Calculations on Zr<sub>Al</sub>–Mg<sub>Al</sub> in 2H-AlN (global-minimum configuration found for each charge state) with HSEsol (remark: not checked against measurements) yield a lowest eigenvalue of the elastic dipole tensor in charge state 0 (positive for lattice expansion) of 9.9 eV, a second-largest principal component of the elastic dipole tensor for charge state 0 (positive if the defect expands the lattice) of 19.8 eV and a maximum eigenvalue of the elastic dipole tensor P<sub>ij</sub> for q = 0 (positive = expansive) of 21.1 eV.
Calculations on N<sub>C</sub>–As<sub>Si</sub> in 4H-SiC (P6<sub>3</sub>mc, #186) (global-minimum configuration found for each charge state) with DD-r2SCAN (remark: not checked against measurements) yield a lowest principal value of the defect elastic dipole, q = +1, Fermi energy at the valence-band maximum (expansion positive) of -3.1 eV, an intermediate principal value of the elastic dipole tensor (positive = expansive) for charge state +1, Fermi level at the VBM of 1.8 eV and a maximum principal elastic dipole, charge +1, E<sub>F</sub> − E<sub>VBM</sub> = 0 (positive for expansion) of 14.6 eV.
Calculations on Sn<sub>Si</sub>–N<sub>O</sub> in low quartz (SiO<sub>2</sub>) (global-minimum configuration found for each charge state) with DD-r2SCAN (remark: not checked against measurements) yield a lowest principal value of the defect elastic dipole, q = -1, Fermi energy at the valence-band maximum (expansion positive) of -0.6 eV, an intermediate principal value of the elastic dipole tensor (positive = expansive) for charge state -1, Fermi level at the VBM of 4.1 eV and a maximum principal elastic dipole, charge -1, E<sub>F</sub> − E<sub>VBM</sub> = 0 (positive for expansion) of 9.0 eV.
With HSE06 hybrid DFT, we obtain for Si<sub>Hf</sub>–La<sub>Hf</sub> in zircon-type HfSiO<sub>4</sub> (global-minimum configuration found for each charge state) (remark: the pair may not be bound; not checked against measurements) a lowest principal value of the defect elastic dipole, q = -3, Fermi energy at the valence-band maximum (expansion positive) of 39.0 eV, an intermediate principal value of the elastic dipole tensor (positive = expansive) for charge state -3, Fermi level at the VBM of 42.8 eV and a maximum principal elastic dipole, charge -3, E<sub>F</sub> − E<sub>VBM</sub> = 0 (positive for expansion) of 47.2 eV.
Calculations on the point defect Cr<sub>Sn</sub> in rutile SnO<sub>2</sub> (global-minimum configuration found for each charge state) with r2SCAN meta-GGA (remark: the supercell may bias an open shell's anisotropy; not checked against measurements) yield a lowest principal value of the defect elastic dipole, q = -1, Fermi energy at the valence-band maximum (expansion positive) of -7.1 eV, an intermediate principal value of the elastic dipole tensor (positive = expansive) for charge state -1, Fermi level at the VBM of -5.5 eV and a maximum principal elastic dipole, charge -1, E<sub>F</sub> − E<sub>VBM</sub> = 0 (positive for expansion) of -3.7 eV.
With HSE06 hybrid DFT, we obtain for F<sub>i</sub>–Sn<sub>Ga</sub> in wurtzite GaN (global-minimum configuration found for each charge state) (remark: not checked against measurements) a lowest eigenvalue of the elastic dipole tensor in charge state 0 (positive for lattice expansion) of 16.2 eV, a second-largest principal component of the elastic dipole tensor for charge state 0 (positive if the defect expands the lattice) of 16.9 eV and a maximum eigenvalue of the elastic dipole tensor P<sub>ij</sub> for q = 0 (positive = expansive) of 18.6 eV.
With DD-r2SCAN, we obtain for In on Hf's site next to N on O's site in monoclinic HfO2 (P21/c) (in its lowest form at each charge) (remark: the supercell may bias an open shell's anisotropy; not checked against measurements) a lowest principal value of the defect elastic dipole, q = +3, Fermi energy at the valence-band maximum (expansion positive) of 4.9 eV, an intermediate principal value of the elastic dipole tensor (positive = expansive) for charge state +3, Fermi level at the VBM of 12.5 eV and a maximum principal elastic dipole, charge +3, E<sub>F</sub> − E<sub>VBM</sub> = 0 (positive for expansion) of 16.7 eV.
With HSE06 hybrid DFT, we obtain for C on O's site next to La on Zr's site in HfZrO4 (Pc) (an ordered alloy, in its lowest form at each charge) (remark: not checked against measurements) a lowest principal value of the defect elastic dipole, q = -1, Fermi energy at the valence-band maximum (expansion positive) of 13.8 eV, an intermediate principal value of the elastic dipole tensor (positive = expansive) for charge state -1, Fermi level at the VBM of 19.3 eV and a maximum principal elastic dipole, charge -1, E<sub>F</sub> − E<sub>VBM</sub> = 0 (positive for expansion) of 31.8 eV.
With r2SCAN meta-GGA, we obtain for the point defect S<sub>i</sub> in zinc-blende GaAs (at the global minimum of its migration energy profile) (remark: this method missed its lab check) a lowest eigenvalue of the elastic dipole tensor in charge state 0 (positive for lattice expansion) of 4.3 eV, a second-largest principal component of the elastic dipole tensor for charge state 0 (positive if the defect expands the lattice) of 6.5 eV and a maximum eigenvalue of the elastic dipole tensor P<sub>ij</sub> for q = 0 (positive = expansive) of 21.5 eV.
Calculations on La<sub>Al</sub>–F<sub>O</sub> in sapphire (Al<sub>2</sub>O<sub>3</sub>) (global-minimum configuration found for each charge state) with r2SCAN meta-GGA (remark: not checked against measurements) yield a lowest principal value of the defect elastic dipole, q = -1, Fermi energy at the valence-band maximum (expansion positive) of 15.5 eV, an intermediate principal value of the elastic dipole tensor (positive = expansive) for charge state -1, Fermi level at the VBM of 45.0 eV and a maximum principal elastic dipole, charge -1, E<sub>F</sub> − E<sub>VBM</sub> = 0 (positive for expansion) of 47.2 eV.
Calculations on As on B's site next to a vacancy of B in cubic BAs (F-43m) (in its lowest form at each charge) with r2SCAN meta-GGA (remark: the spin is unsure; not checked against measurements) yield a lowest principal value of the defect elastic dipole, q = +1, Fermi energy at the valence-band maximum (expansion positive) of 9.8 eV, an intermediate principal value of the elastic dipole tensor (positive = expansive) for charge state +1, Fermi level at the VBM of 10.3 eV and a maximum principal elastic dipole, charge +1, E<sub>F</sub> − E<sub>VBM</sub> = 0 (positive for expansion) of 18.4 eV.
With DD-r2SCAN, we obtain for Si on In's site next to a vacancy of In in zinc-blende InP (F-43m) (in its lowest form at each charge) a lowest principal value of the defect elastic dipole, q = -1, Fermi energy at the valence-band maximum (expansion positive) of -18.0 eV, an intermediate principal value of the elastic dipole tensor (positive = expansive) for charge state -1, Fermi level at the VBM of -14.0 eV and a maximum principal elastic dipole, charge -1, E<sub>F</sub> − E<sub>VBM</sub> = 0 (positive for expansion) of -11.3 eV.